We ran SCAN+rVV10 on HfTi3CrC5 in R3m and found that its average DOS within approximately ±0.2 eV of the Fermi level is 0.287 states/eV per atom.